Simulation summary

crystal & system & theory & remark & result \\
\hline
non-crystalline Ga-Zn oxide of metal composition Ga:Zn = 1:5 & Zn atom (bonded to 4 O; 2.12 Å from the defect) at an O vacancy (charge +2; the missing O was bonded to 4 Zn; nearest metals Zn at 2.1 Å, Zn at 2.4 Å, Zn at 2.5 Å, Zn at 2.5 Å and Zn at 3.0 Å) & HSE06 on r2SCAN geometries & such values missed their lab check; a learned potential made the glass & quadrupole coupling C_Q of ⁶⁷Zn -21.6 MHz \\
non-crystalline In-Zn oxide of metal composition In:Zn = 1:1 & Zn atom (bonded to 4 O; 3.56 Å from the defect) at an O vacancy (charge +2; the missing O was bonded to 1 In and 2 Zn; nearest metals Zn at 2.0 Å, Zn at 2.1 Å, In at 2.2 Å, Zn at 3.4 Å and Zn at 3.6 Å) & LAK on r2SCAN geometries & such values missed their lab check; a learned potential made the glass & quadrupole coupling C_Q of ⁶⁷Zn -27.5 MHz \\
non-crystalline Ga-Zn oxide of metal composition Ga:Zn = 2:1 & Zn atom (with a share of the trapped electrons; neighbours O at 1.98, 2.05 and 2.15 Å; nearest metal Zn at 2.45 Å; 4.13 Å from the defect) at interstitial H (charge -1; as a hydroxyl; nearest metals Zn at 2.3 Å, Ga at 2.4 Å, Ga at 2.5 Å, Zn at 2.6 Å and Ga at 3.3 Å) & LAK on r2SCAN geometries & such values missed their lab check; a learned potential made the glass; it may ionize in a larger cell; metals trap two of the electrons & quadrupole coupling C_Q of ⁶⁷Zn 18.2 MHz; field-gradient asymmetry η 0.78 \\
a-InGaZnO4 obtained at a quenching rate of 3 K ps⁻¹ & Zn atom (bonded to 5 O; 2.98 Å from the defect) at interstitial H (charge +1; as a hydroxyl; nearest metals In at 2.6 Å, In at 2.6 Å, In at 2.6 Å, Zn at 2.7 Å and Zn at 3.0 Å) & DFT (r2SCAN) & such values missed their lab check; a learned potential made the glass & quadrupole coupling C_Q of ⁶⁷Zn 11.5 MHz; field-gradient asymmetry η 0.88 \\
non-crystalline In-Zn oxide of metal composition In:Zn = 1:5 & Zn atom (bonded to 4 O; 2.43 Å from the defect) at interstitial H (charge +1; as a hydroxyl; nearest metals Zn at 2.3 Å, Zn at 2.4 Å, In at 2.5 Å, In at 2.7 Å and Zn at 2.9 Å) & LAK on r2SCAN geometries & such values missed their lab check; a learned potential made the glass & quadrupole coupling C_Q of ⁶⁷Zn -17.7 MHz \\
amorphous mixed oxide of indium, gallium and zinc in the atomic proportions 1:1:2 & Zn atom (bonded to 3 O; 3.65 Å from the defect) at interstitial H (charge +1; as a hydroxyl; nearest metals Zn at 2.4 Å, Zn at 2.6 Å, Ga at 2.6 Å, In at 2.8 Å and Ga at 2.8 Å) & LAK on r2SCAN geometries & such values missed their lab check; a learned potential made the glass & quadrupole coupling C_Q of ⁶⁷Zn 54.4 MHz \\
amorphous In-Zn oxide (In:Zn = 2:1) & Zn atom (bonded to 5 O at 1.98 to 2.21 Å), defect-free, quenched sample 3 & DFT (r2SCAN) & such values missed their lab check; a learned potential made the glass & quadrupole coupling C_Q of ⁶⁷Zn -12.1 MHz; field-gradient asymmetry η 0.61 \\
amorphous mixed oxide of indium, gallium and zinc in the atomic proportions 2:3:1 & Zn atom (bonded to 4 O; 3.42 Å from the defect) at interstitial H (charge -1; as a hydroxyl; nearest metals Zn at 2.4 Å, In at 2.5 Å, In at 2.5 Å, Ga at 2.7 Å and Ga at 2.7 Å) & LAK on r2SCAN geometries & such values missed their lab check; a learned potential made the glass; metals trap two of the electrons, and in HSE06 such forms are almost never as stable as charge +1; the sign means little, as η is near 1 & quadrupole coupling C_Q of ⁶⁷Zn -9.1 MHz \\
amorphous mixed oxide of indium, gallium and zinc in the atomic proportions 1:3:6 & Zn atom (bonded to 4 O; 2.28 Å from the defect) at interstitial H (charge +1; as a hydroxyl; nearest metals Zn at 2.3 Å, Zn at 2.4 Å, Zn at 2.5 Å, Ga at 2.8 Å and Zn at 2.8 Å) & LAK on r2SCAN geometries & such values missed their lab check; a learned potential made the glass & quadrupole coupling C_Q of ⁶⁷Zn 37.3 MHz \\
non-crystalline In-Zn oxide of metal composition In:Zn = 1:2 & Zn atom (with a share of the trapped electrons; neighbours O at 1.98, 2.01 and 2.04 Å; nearest metal In at 2.56 Å; 1.89 Å from the defect) at an O vacancy holding one H (charge -1; as H on metal; the missing O was bonded to 2 In and 2 Zn; nearest metals Zn at 1.9 Å, In at 1.9 Å, Zn at 2.4 Å, In at 2.6 Å and Zn at 3.0 Å) & LAK on r2SCAN geometries & such values missed their lab check; a learned potential made the glass; it may ionize in a larger cell; metals trap two of the electrons, and in HSE06 such forms are almost never as stable as charge +1 & quadrupole coupling C_Q of ⁶⁷Zn 14.4 MHz; field-gradient asymmetry η 0.38 \\
amorphous In-Zn oxide (In:Zn = 1:3) & Zn atom (bonded to 4 O; 3.79 Å from the defect) (the lower in coupling of 2 such) at an O vacancy with one H 3.4 Å away (charge -1; as H on metal; the missing O was bonded to 4 Zn; the metals nearest to the vacant site are In at 1.8 Å, Zn at 1.9 Å, Zn at 1.9 Å, Zn at 2.7 Å and Zn at 3.1 Å) & LAK on r2SCAN geometries & such values missed their lab check; a learned potential made the glass; it may ionize in a larger cell; metals trap two of the electrons, and in HSE06 such forms are almost never as stable as charge +1; the sign means little, as η is near 1 & quadrupole coupling C_Q of ⁶⁷Zn -22.7 MHz \\
amorphous mixed oxide of indium, gallium and zinc in the atomic proportions 3:1:1 & Zn atom (bonded to 4 O; 2.42 Å from the defect) at an O vacancy with one H 2.7 Å away (charge -1; as H on metal; the missing O was bonded to 2 In and 1 Ga; the metals nearest to the vacant site are In at 1.5 Å, Ga at 1.7 Å, In at 2.9 Å, Zn at 3.2 Å and In at 3.3 Å) & HSE06 on r2SCAN geometries & such values missed their lab check; a learned potential made the glass; metals trap two of the electrons, and in HSE06 such forms are almost never as stable as charge +1; includes a lasting rearrangement of the glass; the sign means little, as η is near 1 & quadrupole coupling C_Q of ⁶⁷Zn 18.5 MHz \\